compound  functional  remark  result
C2/m TaAs2(100) on P-6m2 InSe(0001)  r2SCAN+rVV10 with HSE06 band edges  this method failed a lab check: a barrier's change between two metals on one substrate  n-type barrier height -0.170 eV; p-type barrier height 1.27 eV
Ta/BP (110) interface  r2SCAN with HSE06 band edges  this method failed a lab check: a barrier's change between two contacts on one III–V crystal; this method failed a lab check: a barrier's change between two nitrides or other such compounds on Si or Ge  n-type barrier height 0.986 eV; p-type barrier height 0.961 eV
W (111) (Pm-3n) deposited on ZrO2 (111) (Fm-3m)  r2SCAN+rVV10 with HSE06 band edges  this method failed a lab check: a barrier's change between two metals on one substrate  n-type barrier height 1.37 eV; p-type barrier height 3.63 eV
WSi2 (110)/MoTe2 monolayer junction  r2SCAN+rVV10 with HSE06 band edges  this method failed a lab check: a barrier's change between two contacts, against spectra  n-type barrier height 0.562 eV; p-type barrier height 0.814 eV
Fe (100) (Im-3m) deposited on Zn2SnO4 (010) (Imma) [spinel (110)]  r2SCAN+rVV10 with HSE06 band edges  this method failed a lab check: a barrier's change between two metals on one substrate  n-type barrier height -0.0838 eV; p-type barrier height 2.90 eV
YB4 (001) (P4/mbm) deposited on Sr4As2O (001) (I4/mmm)  r2SCAN+rVV10 with HSE06 band edges  this method failed a lab check: a barrier's change between two metals on one substrate  n-type barrier height 1.27 eV; p-type barrier height 0.480 eV
Ta2B (101) (I4/mcm) deposited on BaMg2As2 (0001) (P-3m1)  r2SCAN+rVV10 with HSE06 band edges  this method failed a lab check: a barrier's change between two metals on one substrate  n-type barrier height 0.175 eV; p-type barrier height 1.40 eV
Al (111) (Fm-3m) deposited on Bi4O7 (100) (P-1), lattice match 2  r2SCAN+rVV10 with HSE06 band edges  this method failed a lab check: a barrier's change between two metals on one substrate  n-type barrier height 1.15 eV; p-type barrier height 0.942 eV
TmTl (111) (Pm-3m) deposited on Rb2Te (111) (Fm-3m)  r2SCAN+rVV10 with HSE06 band edges  this method failed a lab check: a barrier's change between two metals on one substrate; 4f levels left out  n-type barrier height -0.0780 eV; p-type barrier height 2.60 eV
Ir (100) (Fm-3m) deposited on SrNb2O6 (010) (P2_1/c), lattice match 4  r2SCAN+rVV10 with HSE06 band edges  this method failed a lab check: a barrier's change between two metals on one substrate  n-type barrier height 0.886 eV; p-type barrier height 3.62 eV
P63/mmc Sr(0001) on F-43m ZnS(110)  r2SCAN+rVV10 with HSE06 band edges  this method failed a lab check: a barrier's change between two metals on one substrate  n-type barrier height 0.763 eV; p-type barrier height 2.64 eV
Rh (110) (Fm-3m) deposited on InS (100) (Pnnm)  r2SCAN+rVV10 with HSE06 band edges  this method failed a lab check: a barrier's change between two metals on one substrate  n-type barrier height 0.711 eV; p-type barrier height 1.18 eV
Ti5Si4 (001) (P4_12_12) deposited on BaS (100) (Fm-3m)  r2SCAN+rVV10 with HSE06 band edges  this method failed a lab check: a barrier's change between two metals on one substrate  n-type barrier height 0.347 eV; p-type barrier height 2.72 eV
Ta2C (10-10) (P-3m1) deposited on AlN (10-10) (P6_3mc)  r2SCAN+rVV10 with HSE06 band edges  this method failed a lab check: a barrier's change between two metals on one substrate  n-type barrier height 2.59 eV; p-type barrier height 3.06 eV
interface between Rh (111) and HfSiO4 (100) (zircon structure)  r2SCAN+rVV10 with HSE06 band edges  -  n-type barrier height 3.34 eV
Bi (01-12)/GaSe monolayer junction  r2SCAN+rVV10 with HSE06 band edges  this method failed a lab check: a barrier's change between two contacts, against spectra  n-type barrier height 0.818 eV; p-type barrier height 2.17 eV
BaNb4O6 (001) (P4/mmm) deposited on LaOF (001) (P4/nmm)  r2SCAN+rVV10 with HSE06 band edges  this method failed a lab check: a barrier's change between two metals on one substrate  n-type barrier height 3.00 eV; p-type barrier height 3.40 eV
Fm-3m Ag(110) on P-3m1 Ag2BaS2(10-11), fit 3  r2SCAN+rVV10 with HSE06 band edges  this method failed a lab check: a barrier's change between two metals on one substrate  n-type barrier height 0.576 eV; p-type barrier height 1.41 eV
Ag3Sn (001) (Pmmn) deposited on ScAl3N4 (010) (Cm) [wurtzite (11-20)]  r2SCAN+rVV10 with HSE06 band edges  this method failed a lab check: a barrier's change between two metals on one substrate  n-type barrier height 2.43 eV; p-type barrier height 2.61 eV
Ti/AlGaSb2 (110) interface  r2SCAN with HSE06 band edges  this method failed a lab check: a barrier's change between two contacts on one III–V crystal; this method failed a lab check: a barrier's change between two nitrides or other such compounds on Si or Ge  n-type barrier height 0.369 eV; p-type barrier height 0.479 eV
Ag2F (01-11) (P-3m1) deposited on Bi2O2Se (101) (I4/mmm)  r2SCAN+rVV10 with HSE06 band edges  this method failed a lab check: a barrier's change between two metals on one substrate  n-type barrier height -0.0570 eV; p-type barrier height 1.01 eV
Yb/ZnS (110) interface  r2SCAN with HSE06 band edges  this method failed a lab check: a barrier's change between two contacts on one III–V crystal; this method failed a lab check: a barrier's change between two nitrides or other such compounds on Si or Ge  n-type barrier height 0.810 eV; p-type barrier height 2.55 eV
ZrRu (110) (Pm-3m) deposited on CdTe (110) (F-43m)  r2SCAN+rVV10 with HSE06 band edges  this method failed a lab check: a barrier's change between two metals on one substrate  n-type barrier height 0.0533 eV; p-type barrier height 1.24 eV
Ti2InN (0001) (P6_3/mmc) deposited on Ge (111) (Fd-3m)  r2SCAN+rVV10 with HSE06 band edges  this method failed a lab check: a barrier's change between two metals on one substrate  n-type barrier height 0.713 eV; p-type barrier height -0.0416 eV
P-3m1 ZrTe2(0001) on P4/mmm TlAlF4(001)  r2SCAN+rVV10 with HSE06 band edges  this method failed a lab check: a barrier's change between two metals on one substrate  n-type barrier height 3.50 eV; p-type barrier height 1.76 eV
LaTe (100) (Fm-3m) deposited on GaAs (100) (F-43m)  r2SCAN+rVV10 with HSE06 band edges  this method failed a lab check: a barrier's change between two metals on one substrate  n-type barrier height 0.597 eV; p-type barrier height 0.709 eV
MgPd (100) (Pm-3m) deposited on Ba3SiO5 (001) (I4/mcm)  r2SCAN+rVV10 with HSE06 band edges  this method failed a lab check: a barrier's change between two metals on one substrate  n-type barrier height 3.34 eV; p-type barrier height 1.60 eV
Ru (0001)/ZrSe3 monolayer junction  r2SCAN+rVV10 with HSE06 band edges  the sheet didn't stay whole; this method failed a lab check: a barrier's change between two contacts, against spectra  n-type barrier height 0.124 eV; p-type barrier height 1.10 eV
Au (111) (Fm-3m) deposited on Rb2SnCl6 (111) (Fm-3m), lattice match 2  r2SCAN+rVV10 with HSE06 band edges  this method failed a lab check: a barrier's change between two metals on one substrate  n-type barrier height 0.762 eV; p-type barrier height 3.01 eV
TiTe2 (0001) (P-3m1) deposited on ScAuSn (110) (F-43m)  r2SCAN+rVV10 with HSE06 band edges  this method failed a lab check: a barrier's change between two metals on one substrate  n-type barrier height 0.122 eV; p-type barrier height 0.0338 eV
ZrTe3 (10-1) (P2_1/m) deposited on AlP (110) (F-43m)  r2SCAN+rVV10 with HSE06 band edges  this method failed a lab check: a barrier's change between two metals on one substrate  n-type barrier height 1.02 eV; p-type barrier height 1.25 eV
Ca (111) (Fm-3m) deposited on InVO4 (112) (Cmcm), lattice match 3  r2SCAN+rVV10 with HSE06 band edges  this method failed a lab check: a barrier's change between two metals on one substrate  n-type barrier height 0.426 eV; p-type barrier height 4.22 eV